Calculations on 2H-MoSe2 (P63/mmc) with 6.25% of the Se atoms replaced by Cl (2.0×10²¹ cm⁻³) (bulk vdW solid, neutral dopant array, undoped-host lattice parameters from r2SCAN+rVV10, site point group 3m, SOC off) with r2SCAN on r2SCAN+rVV10 geometries (remark: not checked against measurements; another form is close in energy, and other methods may prefer it) yield a calculated centre of gravity of the majority-spin impurity band in the band gap above the top of the valence band of 0.90 eV, a calculated in-gap impurity band minimum above the VBM (majority spin) of 0.55 eV, a calculated height of the majority-spin in-gap dopant band top above the VB edge of 1.33 eV, a fractional occupancy f of the majority-spin impurity band within the gap of 77 %, a proportion of the impurity-induced majority-spin gap states residing on chlorine of 7 % and a weight on the first coordination shell of Cl of the majority-spin impurity band (IB) within the bandgap of 79 %.
With r2SCAN on r2SCAN+rVV10 geometries, we obtain for 2H-MoTe2 (P63/mmc) with Re on 12.5% of the Mo sites (1.6×10²¹ cm⁻³) (bulk layered crystal, periodic array of neutral dopants, at the undoped r2SCAN+rVV10 lattice, site symmetry mm2, no spin-orbit coupling) (remark: not checked against measurements; another form is close in energy, and other methods may prefer it) a calculated centre of gravity of the majority-spin impurity band in the band gap above the top of the valence band of 0.51 eV, a calculated in-gap impurity band minimum above the VBM (majority spin) of 0.24 eV, a calculated height of the majority-spin in-gap dopant band top above the VB edge of 0.63 eV, a fractional occupancy f of the majority-spin impurity band within the gap of 98 %, a proportion of the impurity-induced majority-spin gap states residing on rhenium of 29 % and a weight on the first coordination shell of Re of the majority-spin impurity band (IB) within the bandgap of 14 %.
Calculations on 2H-MoS2 (P63/mmc) with Cl on 1.56% of the S sites (5.8×10²⁰ cm⁻³) (bulk layered crystal, periodic array of neutral dopants, at the undoped r2SCAN+rVV10 lattice, site symmetry m, no spin-orbit coupling) with r2SCAN on r2SCAN+rVV10 geometries (remark: not checked against measurements; another form is close in energy, and other methods may prefer it) yield a calculated centre of gravity of the majority-spin impurity band in the band gap above the top of the valence band of 0.65 eV, a calculated in-gap impurity band minimum above the VBM (majority spin) of 0.60 eV, a calculated height of the majority-spin in-gap dopant band top above the VB edge of 0.69 eV, a fractional occupancy f of the majority-spin impurity band within the gap of 100 %, a proportion of the impurity-induced majority-spin gap states residing on chlorine of 9 % and a weight on the first coordination shell of Cl of the majority-spin impurity band (IB) within the bandgap of 62 %.